Simulation summary

Q: What does HSE06 on r2SCAN geometries give for a Zn atom (bonded to 4 O at 1.94 to 2.00 Å) in a-InGaZnO<sub>4</sub> (low density, 4.75 g/cc) (quenched, defect-free, sample ID 6) (remark: such values missed their lab check; a learned potential made the glass)?
A: The ⁶⁷Zn quadrupolar coupling constant C_Q is 10.3 MHz.

Task: estimate the LAK on r2SCAN geometries result for a Zn atom (bonded to 3 O; to 4 O without the defect; 2.56 Å from the defect) at an O vacancy holding one H (charge +1; as H on metal; the missing O was bonded to 1 Ga and 3 Zn; nearest metals Ga at 1.7 Å, Zn at 1.9 Å, Zn at 2.5 Å, Zn at 2.6 Å and Zn at 3.2 Å) in a-InGaZnO (In:Ga:Zn = 1:1:4) (remark: such values missed their lab check; a learned potential made the glass; includes a lasting rearrangement of the glass).
Answer: ⁶⁷Zn quadrupolar coupling constant C_Q 57.5 MHz

Q: What does r2SCAN with semicore states give for a Zn atom (bonded to 4 O at 1.92 to 2.02 Å) in a-InGaZnO (In:Ga:Zn = 2:1:2) (quenched, defect-free, sample ID 1) (remark: such values missed their lab check; a learned potential made the glass)?
A: The ⁶⁷Zn quadrupolar coupling constant C_Q is 23.5 MHz.

Q: What does HSE06 on r2SCAN geometries give for a Zn atom (bonded to 4 O; 3.57 Å from the defect) at an O vacancy (charge 0; the missing O was bonded to 1 In and 3 Zn; nearest metals Zn at 1.6 Å, Zn at 1.7 Å, In at 2.2 Å, Zn at 2.6 Å and Zn at 3.1 Å) in amorphous In-Zn oxide (In:Zn = 1:5) (remark: such values missed their lab check; a learned potential made the glass; the sign means little, as η is near 1)?
A: The ⁶⁷Zn quadrupolar coupling constant C_Q is -16.4 MHz.

Q: What does LAK on r2SCAN geometries give for a Zn atom (bonded to 4 O at 1.94 to 2.04 Å) in a-InGaZnO (In:Ga:Zn = 1:1:2) (quenched, defect-free, sample ID 3) (remark: such values missed their lab check; a learned potential made the glass)?
A: The ⁶⁷Zn quadrupolar coupling constant C_Q is -13.0 MHz.

Task: estimate the r2SCAN result for a Zn atom (with a share of the trapped electrons; neighbours O at 1.93, 2.00 and 2.07 Å; nearest metal In at 2.54 Å; 1.54 Å from the defect) at an O vacancy (charge 0; the missing O was bonded to 1 In and 3 Zn; nearest metals In at 1.5 Å, Zn at 1.5 Å, Zn at 2.4 Å, Zn at 2.9 Å and In at 3.5 Å) in amorphous In-Ga-Zn oxide (In:Ga:Zn = 5:1:6) (remark: such values missed their lab check; a learned potential made the glass; it may ionize in a larger cell).
Answer: ⁶⁷Zn quadrupolar coupling constant C_Q 19.5 MHz and quadrupolar asymmetry parameter η<sub>Q</sub> 0.31

Task: estimate the r2SCAN result for a Zn atom (neighbours O at 1.97, 2.02 and 2.07 Å; H at 1.61 Å; nearest metal Zn at 2.90 Å; 1.61 Å from the defect) at interstitial H (charge -1; as H on metal; nearest metals Zn at 1.6 Å, Zn at 1.9 Å, In at 2.9 Å, Zn at 3.0 Å and Zn at 3.0 Å) in amorphous In-Zn oxide (In:Zn = 1:3) (remark: such values missed their lab check; a learned potential made the glass; usually not the lowest form at this charge).
Answer: ⁶⁷Zn quadrupolar coupling constant C_Q -15.2 MHz and quadrupolar asymmetry parameter η<sub>Q</sub> 0.42

Q: What does HSE06 on r2SCAN geometries give for a Zn atom (bonded to 5 O; 2.75 Å from the defect) at interstitial H (charge -1; as H on metal; nearest metals Zn at 1.7 Å, Zn at 1.7 Å, Zn at 1.8 Å, Zn at 2.8 Å and In at 3.2 Å) in amorphous InZnO_x (In/Zn = 1/2) (remark: such values missed their lab check; a learned potential made the glass; it may ionize in a larger cell; usually not the lowest form at this charge)?
A: The ⁶⁷Zn quadrupolar coupling constant C_Q is -15.1 MHz.

Task: estimate the r2SCAN result for a Zn atom (neighbours O at 2.01, 2.04, 2.05 and 2.33 Å; H at 1.64 Å; nearest metal Zn at 2.67 Å; 1.64 Å from the defect) at interstitial H (charge -1; as H on metal; nearest metals Zn at 1.6 Å, Zn at 1.7 Å, Zn at 2.7 Å, Zn at 3.0 Å and Zn at 3.0 Å) in a-InGaZnO (In:Ga:Zn = 1:3:6) (remark: such values missed their lab check; a learned potential made the glass; usually not the lowest form at this charge; the sign means little, as η is near 1).
Answer: ⁶⁷Zn quadrupolar coupling constant C_Q -19.6 MHz and quadrupolar asymmetry parameter η<sub>Q</sub> 0.93